wurtzite GaN in #186, F–Mn defect pair (F(N)–Mn(Ga)), lowest-energy configuration for each charge state by DD-r2SCAN (remark: not checked against measurements) => ΔV_rel (q = +2, EF = EV) 7.2 Å^3, relaxation volume (charge state +2, electron reservoir at the CBM) 19.2 Å^3, linear strain dependence of the formation energy under in-plane biaxial tension on (001), defect charge +2, Fermi level pinned at the valence band edge -277 meV/%, dE_f/dε for uniaxial stress ∥ [100] (ε > 0 in tension, q = +2, EF = E_VBM, min. over orientations) -114 meV/%, upper limit over orientations of the formation energy vs. tensile strain slope, uniaxial stress along [100], charge +2, Fermi energy at the valence band edge -83 meV/%
4H-CSi, B–Ga defect pair (B(C)–Ga(Si)), lowest-energy configuration for each charge state by DD-r2SCAN (remark: not checked against measurements) => ΔV_rel (q = -1, EF = EV) 9.1 Å^3, relaxation volume (charge state -1, electron reservoir at the CBM) 8.6 Å^3, linear strain dependence of the formation energy under in-plane biaxial tension on (001), defect charge -1, Fermi level pinned at the valence band edge -179 meV/%, dE_f/dε for uniaxial stress ∥ [100] (ε > 0 in tension, q = -1, EF = E_VBM, min. over orientations) -116 meV/%, upper limit over orientations of the formation energy vs. tensile strain slope, uniaxial stress along [100], charge -1, Fermi energy at the valence band edge -49 meV/%